DFT results

crystal, space group, system, method, remark, result
triclinic Ni6AgCu, P-1, -, DFT-HSE06, -, magnetic moment 0.7 μB/atom
tetragonal indium sulfide, -, "Ge_In center (site 1 of 3), 1 out of 16", DFT-HSE06, doubtful, net spin magnetisation per cell 0.000 Bohr magnetons; largest local spin magnetic moment μ_spin 0.000 Bohr magnetons
monoclinic ordered Hg0.25Zn0.75S0.75Te0.25, Cm, -, DFT-PBEsol, -, a-axis length 6.842 Å; unit-cell edge length b 3.955 Å; c-axis length 13.55 Å; calculated density 5.704 g cm⁻³; nearest-neighbor distance averaged over all atoms 2.397 Å; mean bond length at the Te site for 4-fold coordination 2.716 Å
Ti3RhPt2, -, "(110) film, about 8 Å thick ({110} on the underlying tetragonal axes)", HISS, -, calculated E_gap 0.0 eV
orthorhombic ScHfAg(100) surface, Pnma, 9.5 Å thick layer, DFT-PBEsol, -, surface energy σ 1.7 J/m2
rhombohedral PdAu2(11-20) surface, R-3m, 5.7 Å thick layer, EAM (force field), -, surface energy σ 1.3 J/m2
monoclinic ordered In0.75Ga0.25As0.5Sb0.5, C2, "Al_In center (site 2 of 2), 1 out of 12", Hartree-Fock, -, calculated largest gap near EF 5.748 eV; calculated occupied-unoccupied gap 5.748 eV
tetragonal La2Au4AgGe3, P-4m2, "neutral Ag_Au center (site 3 of 3), relative to the pure elements, supercell of 30 atoms", DFT-r2SCAN, -, formation enthalpy 0.7 eV
tetragonal Hf4Ni3P8, P-4m2, "Te_P center (site 3 of 4), 12.5% Te doping", DFT-r2SCAN, -, average DOS within approximately ±0.4 eV of the Fermi level 0.389 states/eV per atom
monoclinic BaAs2, Pc, "Pb_As center (site 4 of 6), 1 out of 24", BEEF-vdW, doubtful: it includes the strain energy of another functional's geometry, ΔE_sub 1.0 eV
hexagonal YPd6Sb4, P-6m2, "neutral Xe_i center, supercell of 33 atoms", SCAN+rVV10, -, average DOS within approximately ±0.4 eV of the Fermi level 0.384 states/eV per atom
triclinic Ga7P2As3Sb2, P1, "neutral Va_As center (site 3 of 3), relative to the pure elements, supercell of 28 atoms", DFT (LDA), doubtful: it includes the strain energy of another functional's geometry, formation enthalpy 3.1 eV
triclinic ordered Al0.75Ga0.25P0.25As0.5Sb0.25, P1, -, PET-OMat-S (machine-learned potential), -, Hill-averaged shear modulus GH 37.29 GPa; isotropic Young's modulus in the Voigt–Reuss–Hill (VRH) scheme 93.40 GPa; highest phonon frequency at q = 0 for the cell used in the calculation 382.5 cm⁻¹; alloy formation enthalpy from the I-4 parent compounds Ga4PAs2Sb and Al4PAs2Sb 0.688 meV atom⁻¹; VRH Poisson's ratio 0.252; HV (empirical estimate) 5.632 GPa
orthorhombic SmRhO3, Pnma, -, DFT-PBEsol, -, magnetic moment 1.0 μB/atom
tetragonal MgZn5O6, P-4m2, "neutral Va_Mg center, relative to the pure elements, supercell of 48 atoms", DFT (LDA), doubtful: it includes the strain energy of another functional's geometry, formation enthalpy 8.6 eV
ScI3 (scandium iodide), -, "Ti_Sc center in a sheet, 1 out of 8", DFT-PBEsol, -, ΔE_sub 2.1 eV
Ca3Pt2Au, Cmmm, "(100) surface, 7.4 Å film", v2-sregTM, -, calculated E_gap 0.0 eV
monoclinic Hf3MoS4Te2Se2, Cm, -, DFT-r2SCAN, -, mean bond length at the Hf site for 6-fold coordination 2.646 Å; mean bond length at the Mo site for 6-fold coordination 2.589 Å
tetragonal SrScP, P4/nmm, -, MS1, -, average DOS within approximately ±0.2 eV of the Fermi level 0.708 states/eV per atom
hexagonal YCuPb(10-10) surface, P63mc, 7.9 Å thick layer, r2SCAN+rVV10, -, average DOS within approximately ±0.2 eV of the Fermi level 0.529 states/eV per atom
trigonal Y4ZrSi3, P-31m, "Nb_Zr center, 1 out of 4", DFT-r2SCAN, -, average DOS within approximately ±0.4 eV of the Fermi level 0.649 states/eV per atom
monoclinic Sr6LiMgPd6, C2/m, -, DFT-PBEsol, -, enthalpy of formation -0.5 eV atom⁻¹
Ti2RhNiSb2, R3m, "(11-20) surface, 6.3 Å film", DFT-r2SCAN, -, average DOS within approximately ±0.2 eV of the Fermi level 0.624 states/eV per atom
MgZn3Sn2O8, Imm2, "neutral O vacancy (next to 1 Sn and 3 Zn), 28-atom cell, from the pure elements", r2SCAN+D3(BJ), -, formation enthalpy 4.5 eV
orthorhombic RhPtGe2, Pmn21, "Co_Rh center, 1 out of 8", DFT-r2SCAN, -, average DOS within approximately ±0.4 eV of the Fermi level 0.223 states/eV per atom
tetragonal Mg2NbPd3(101) surface, P4/mmm, 5.6 Å thick layer, DFT-HSE06, -, average DOS within approximately ±0.2 eV of the Fermi level 0.407 states/eV per atom
tetragonal Mg3Pt12Ag, P4/mmm, "In_Mg center (site 1 of 2), 1 out of 6", DFT-r2SCAN, -, "a-axis length 3.960 Å; c-axis length 15.73 Å; doped-site bond distance d_avg, averaged over the 12 nearest neighbours 2.813 Å; change in average atomic volume 0.861 %"
δ-Pd2Al3, P-3m1, "As substituting for Al (11-fold site), 1 in 27", DFT-r2SCAN, -, ΔE_sub 1.3 eV
cubic NaCaP(110) surface, F-43m, 14.2 Å thick layer, DFT-HSE06, -, calculated Eg^dir 2.229 eV
cubic Nb3Al2C(001) surface, P4132, 8.8 Å thick layer, DFT-r2SCAN, -, nearest-neighbor distance averaged over all atoms 2.280 Å; slab thickness between the outermost nuclei 7.988 Å; shortest interatomic distance 1.969 Å
LaLuO3, R-3, "(0001) surface, 10.2 Å film", DFT-r2SCAN, -, ionization potential (IP) 2.7 eV
rhombohedral Y4AuCu2Zn, R-3m, "Cd_Au center, 1 out of 4", DFT-r2SCAN, -, ΔE_sub 1.3 eV